Computed values

compound	symmetry	case	functional	remark	result
DyAl2PBr6	#143	-	r²SCAN+rVV10	4f moments left out	magnetic moment 0.0 μB per atom
Ta12CrAl5C6	P-62m	j: 0.84, double counting: fixed, bands: r2scan, kelvin: 600	r²SCAN+DMFT at 600 K with J = 0.84 eV and a fixed double counting	-	magnetic-ion share of the DMFT DOS at the gap edge where that share is smaller (0 if gapless or if a wide band sets the gap) 0.00 %
Sr2LaCoO5	#33	-	HSE06 hybrid DFT	-	calculated electronic band gap 3.1 eV
Mg3B6C8	#15	-	r2SCAN meta-GGA	-	ΔE vs. competing phases 26 meV per atom
TiRu2O7	#62	-	r²SCAN+rVV10	-	maximum magnetic moment on an individual atom 1.04 μB; net magnetization 0.00 T; energy gain of the FM state over the most stable alternative spin configuration -143 meV per magnetic atom
Bi2FePdO6	#2	-	r²SCAN+U+rVV10	-	formation energy -1.1 eV atom⁻¹
Nb4Fe5Ge3	#38	-	r2SCAN meta-GGA	-	formation energy -0.3 eV atom⁻¹
AuInMoS4	#1	-	r²SCAN+rVV10	-	formation energy -0.7 eV atom⁻¹
Mg2ZrO4	#13	-	r2SCAN meta-GGA	-	formation energy -3.3 eV atom⁻¹
GdRuO4	#2	-	r2SCAN meta-GGA	-	modulus of rigidity (G) 69 GPa; Young's modulus E 181 GPa
TiMnRuAl	F-43m	-	DFT (PBEsol)	-	formation energy -0.5 eV atom⁻¹
TaVS6	#2	double counting: fixed, bands: pbesol, kelvin: 600	PBEsol+DMFT at 600 K with a fixed double counting, paramagnetic	-	gap in the paramagnetic DMFT spectral function 0.0 eV; m*/m_DFT from DMFT 1.33; DMFT Sommerfeld coefficient per mole of formula units 11.7 mJ/(mol K²); maximum single-axis long-lived local moment of the paramagnetic phase from DMFT 0.46 μB; maximum instantaneous local moment along a single axis (DMFT) 1.83 μB
Sc2In2N3	#164	-	r2SCAN meta-GGA	-	average volume per atom 14 Å³/atom
Nb3Al	P42/n	(111) surface	r2SCAN meta-GGA	-	surface energy per unit area 2.1 J m⁻²
Bi2CuCoO6	#11	-	HSE06+D3	-	average volume per atom 13 Å³/atom
LuNiO3	Pnma	-	HSE06 hybrid DFT	-	calculated electronic band gap 0.0 eV